Computed values

Ba2AgIn3Ga4 (space group P-4m2); r²SCAN; permittivity at 633 nm (ε1) -0.80; permittivity at 633 nm (ε2) 25